compound; symmetry; system; method; result
MnSO4 (manganese sulphate); Cmcm; -3.6% (001) biaxial strain, out-of-plane dimension fixed; PET-OMat-S (machine-learned potential); "strain energy 18.70 meV atom⁻¹; mean in-plane stress σ∥ (positive = tensile) -7.059 GPa"
stannite CZGSe; I-42m; -1% (100) biaxial strain; r²SCAN; "strain energy 1.149 meV atom⁻¹; mean in-plane stress σ∥ (positive = tensile) -0.853 GPa"
SnZnP14; Pnma; -1.5% [010] uniaxial strain; GGA-PBEsol; "strain energy 2.165 meV atom⁻¹; uniaxial stress (tension positive) -2.436 GPa"
87R-SiC; R3m; +2.4% biaxial strain in the (11-20) plane; PET-OMat-S+D3(BJ) (machine-learned potential); "strain energy 19.53 meV atom⁻¹; mean in-plane stress σ∥ (positive = tensile) 12.28 GPa"
C5H8F4N2O; C2/c; +1.5% (001) biaxial strain; rVV10; "strain energy 0.286 meV atom⁻¹; mean in-plane stress σ∥ (positive = tensile) 0.330 GPa"
Ga4Ti2Er; I4/mmm; +1.5% (001) biaxial strain, out-of-plane dimension fixed; SevenNet-0 (machine-learned potential); "strain energy 5.290 meV atom⁻¹; mean in-plane stress σ∥ (positive = tensile) 3.076 GPa"
metacinnabar (mercuric sulfide); -; +1.5% (001) biaxial strain, out-of-plane dimension fixed; r²SCAN; "strain energy 4.127 meV atom⁻¹; mean in-plane stress σ∥ (positive = tensile) 1.696 GPa"
HfSiO4; I41/amd; +1% uniaxial strain along [001], other dimensions held; r²SCAN; "strain energy 1.428 meV atom⁻¹; uniaxial stress (tension positive) 4.862 GPa"